* amorphous InGaZnO4 (cooled at 270 K/ps), In atom (bonded to 5 O at 2.06 to 2.35 Å), defect-free, quenched sample 4: HSE06 on r²SCAN geometries (remark: such values missed their lab check, which had only other elements; a learned potential made the glass) ¹¹⁵In quadrupolar coupling constant C_Q 254 MHz